At the r2SCAN+rVV10 level, the reaction O-H* + SiH3Me → O-SiH2Me* + H2 (SiH3Me = methylsilane) on amorphous HfO2 with 6.7 OH/nm² (1.19 nm² cell) (remark: not checked against measurements; one patch of a glass that a learned potential made; other bonds change too) shows an energy of the adsorbed products relative to the separated reactants of -0.82 eV, a net reaction energy with reactants and products at infinite separation of -0.74 eV and a product desorption energy of 0.08 eV.

According to optB88-vdW//r2SCAN+rVV10, the reaction O-H* + MoO2(acac)2 → O-MoO2(acac)* + Hacac (MoO2(acac)2 = bis(acetylacetonato)dioxomolybdenum) on model native oxide of Mo: a-MoO3, 4.1 OH nm⁻² (1.46 nm² cell) (remark: not checked against measurements; a structure isn't fully relaxed; one patch of a glass that a learned potential made) has a net reaction energy with reactants and products at infinite separation of -0.73 eV and a product desorption energy of 0.59 eV.

According to rev-vdW-DF2, Ru(acac)2* + O* → Ru(CH3C(O)CHC(CH2)O)(acac)* + OH* on Ru(0001) (acac: acetylacetonate) (remark: this method puts whole depositions too far uphill) has an energy of reaction with all species adsorbed separately of 0.06 eV.

At the r2SCAN+rVV10//rev-vdW-DF2 level, the reaction Co(EtCp)* → Co(cyclo[C(CHCH3)CHCHCHCH])* + H* on Si-terminated CoSi2(111) (remark: this method puts whole depositions too far uphill) shows an energy of reaction with all species adsorbed separately of 0.01 eV.

At the RPBE//rev-vdW-DF2 level, the reaction Ir(hfac)(CO)2* + O* → Ir(CF3C(O)CC(CF3)O)(CO)2* + OH* on Ir(211) (hfac: hexafluoroacetylacetonate) (remark: this method puts whole depositions too far uphill) shows an energy of reaction with all species adsorbed separately of 0.12 eV.

At the rev-vdW-DF2 level, the reaction Mo(N(CH3)2)(NH)* → Mo(N(CH3)2)* + NH* on Mo/N-terminated β-Mo2N(001) (remark: this method puts whole depositions too far uphill) shows an energy of reaction with all species adsorbed separately of 0.70 eV.

According to RPBE//rev-vdW-DF2, SiH2OH* → SiH2* + OH* on Mo(321) (remark: not checked against measurements) has an energy of reaction with all species adsorbed separately of -0.62 eV.

According to rev-vdW-DF2, the formation of cyclo[CCHCHCHCHCH]* and H* from C6H6* on the (0001) surface of Co (remark: not checked against measurements) has an energy of reaction with all species adsorbed separately of 0.58 eV.

According to r2SCAN+rVV10, the reaction Si-C + CH3OH → Si-OCH3 + H-C of one molecule with one Si-C bond in non-crystalline SiCN hydrogenated to 39 at.% H (cell formula Si36N22C28H54) (at one 1.96 Å bond picked for a low transition state, with the attacked Si bonded to 1 N and 3 C, and the leaving C to 1 H and 3 Si at angles of 102°, 111° and 121° to the bond) (remark: this method missed its lab check on reaction energies; the glass is a bond-switching model) has a reaction energy relative to the gas-phase molecule and the pristine glass (negative = exothermic) of -1.43 eV.

At the r2SCAN+rVV10 level, the reaction O-H* + Si(nPr)(OMe)3 → O-Si(nPr)(OMe)2* + MeOH (Si(nPr)(OMe)3 = trimethoxy(propyl)silane) on TiN(111), with a full layer of O in the places of the next N, and H on one O in three (0.93 nm² cell) (remark: not checked against measurements) shows an energy of the adsorbed products relative to the separated reactants of -1.38 eV, a net reaction energy with reactants and products at infinite separation of -0.77 eV and a product desorption energy of 0.61 eV.

According to r2SCAN+rVV10, the reaction O-H* + SiHCl3 → O-SiHCl2* + HCl on amorphous Al2O3 with 7.2 OH/nm² (1.11 nm² cell) (remark: not checked against measurements; one patch of a glass that a learned potential made; other bonds change too; the slab has a lower form) has an energy of the adsorbed products relative to the separated reactants of -1.46 eV, a net reaction energy with reactants and products at infinite separation of -1.02 eV and a product desorption energy of 0.45 eV.

At the rev-vdW-DF2 level, the elementary step Al(CH3CH(CH2)CH3)3Br* → Al(CH3CH(CH2)CH3)2Br* + CH3CH(CH2)CH3* over the Al-terminated (110) surface of Al3Ta (remark: this method puts whole depositions too far uphill) shows an energy of reaction with all species adsorbed separately of -0.54 eV.

At the r2SCAN+rVV10//rev-vdW-DF2 level, the dissociation of adsorbed Ru(PF3)2 into adsorbed Ru(PF3) and PF3 on the Al-terminated RuAl(100) surface (remark: this method puts whole depositions too far uphill; an adsorbate has partly split) shows an energy of reaction with all species adsorbed separately of 1.05 eV.

At the rev-vdW-DF2//r2SCAN+rVV10 level, the reaction Cl* + H* → HCl(g) (recombinative desorption) at facing atoms of two dimer rows (Ge-Cl and Ge-H) on otherwise clean Si(001)-2×1 (2.36 nm² cell) (remark: not checked against measurements; a state with two lone dangling bonds may have a lower, spin-polarized form) shows an E_rxn to fully separated products of 1.30 eV, an energy change of reaction up to the adsorbed products of 0.92 eV and an E_des of the gaseous product of 0.38 eV.

At the RPBE//rev-vdW-DF2 level, the surface dissociation step NHCH2CH2N* + * → NCH2CH2N* + H* on Al/Ni-terminated NiAl(110) (remark: not checked against measurements) shows an energy of reaction with all species adsorbed separately of 0.05 eV.

According to RPBE//rev-vdW-DF2, the reaction SiBr* → Br* + Si* on Si-terminated TiSi(210) (axes b < c < a) (remark: not checked against measurements) has an energy of reaction with all species adsorbed separately of -0.30 eV.

According to r2SCAN+rVV10//rev-vdW-DF2, the elementary step CF2C(O)CHC(CF3)O* + * → CF2C(O)CHC(CF2)O* + F* on Cu(111) (remark: not checked against measurements) has an energy of reaction with all species adsorbed separately of -0.02 eV.

According to HSE06-D3(BJ)//r2SCAN+rVV10, the reaction Cl* + H* → HCl(g) (recombinative desorption) at the two atoms of one dimer (Si-Cl and Si-H) on otherwise bare Si(001)-(2×1) (2.36 nm² cell) (remark: not checked against measurements) has an E_rxn to fully separated products of 2.85 eV.

At the r2SCAN+rVV10//rev-vdW-DF2 level, the reaction RhO(Cp)* → Rh(Cp)* + O* on Rh(111) (remark: this method puts whole depositions too far uphill; the slab's lower magnetic state isn't used) shows an energy of reaction with all species adsorbed separately of -0.29 eV.

At the RPBE//rev-vdW-DF2 level, the reaction dmap* → CH3CHCH2N(CH3)CH3* + O* on Ni/Si-terminated NiSi(111) (dmap: 1-dimethylamino-2-propoxide) (remark: not checked against measurements) shows an energy of reaction with all species adsorbed separately of -1.12 eV.

According to r2SCAN+rVV10//rev-vdW-DF2, the reaction AlH2(Cp)* → AlH(Cp)* + H* on Al-terminated Al3Ti(110) (remark: this method puts whole depositions too far uphill) has an energy of reaction with all species adsorbed separately of 0.14 eV.

According to RPBE//rev-vdW-DF2, the reaction SiF* + H* → HF* + Si* on Si-terminated MnP-type RhSi(011) (axes b < a < c) (remark: not checked against measurements) has an energy of reaction with all species adsorbed separately of 1.22 eV.

According to r2SCAN+rVV10, the reaction Si-Si + H2O → Si-OH + H-Si of one molecule with one Si-Si bond in amorphous SiOₓ with x = 1.5 (modelled as Si44O66) (at one 2.33 Å bond picked as typical, with the attacked Si bonded to 3 O and 1 Si, and the leaving Si to 1 O and 3 Si at angles of 104°, 108° and 114° to the bond) (remark: this method missed its lab check on reaction energies; the glass is a bond-switching model) has a reaction energy relative to the gas-phase molecule and the pristine glass (negative = exothermic) of -0.62 eV.

At the r2SCAN+rVV10 level, the reaction Hf(NMe2)4 → HfC8H24N4(H)* (in which the surface's O-H bond parts, with what it took from the surface in brackets; Hf(NMe2)4 = tetrakis(dimethylamido)hafnium) on a-Si2N2O (NH2: 1.7 nm⁻², OH: 3.4 nm⁻², NH: 3.4 nm⁻²) (1.18 nm² cell) (remark: not checked against measurements; its edge-sharing tetrahedra may be unusually reactive; one patch of a glass that a learned potential made; the slab has a lower form) shows an energy of the adsorbed products relative to the separated reactants of -1.72 eV.

According to rev-vdW-DF2//r2SCAN+rVV10, the reaction HfCl4 → HfCl3* + Cl* (opening one of the surface's Si-O bonds) on amorphous SiO2 with 4.1 Si-CH3 groups/nm² (1.45 nm² cell) (remark: not checked against measurements; may include the release of crowding strain; one patch of a glass that a learned potential made; the slab may have a lower form) has an energy of the adsorbed products relative to the separated reactants of -1.31 eV.

According to r2SCAN+rVV10//rev-vdW-DF2, the reaction Co(cyclo[CCHCHCHCH])(CO)2* → Co(CO)2* + cyclo[CCHCHCHCH]* on Co/Si-terminated CoSi(100) (remark: this method puts whole depositions too far uphill; the energy of spin polarization is rev-vdW-DF2's; the slab's lower magnetic state isn't used) has an energy of reaction with all species adsorbed separately of 0.19 eV.

At the PBE0-D3(BJ) on r2SCAN+rVV10 geometries level, the reaction Si-H + HF → Si-F + H2 of one molecule with one Si-H bond in amorphous SiN:H containing 20 at.% hydrogen (modeled as Si44N62H26) (at one 1.49 Å bond picked for a low product, with the attacked Si bonded to 1 H and 3 N, and the leaving H to 1 Si) (remark: the same calculation in r2SCAN+rVV10 missed its lab check on reaction energies; the glass is a bond-switching model) shows a reaction energy E_rxn (w.r.t. the isolated molecule and bare glass, by-product outgassed, negative if downhill) of -1.48 eV.

At the optB88-vdW//rev-vdW-DF2 level, the splitting of adsorbed SiCl2F into adsorbed SiCl2 and one fluorine adatom on the silicon-terminated (10-11) plane of hexagonal MoSi2 (remark: not checked against measurements) shows an energy of reaction with all species adsorbed separately of -0.27 eV.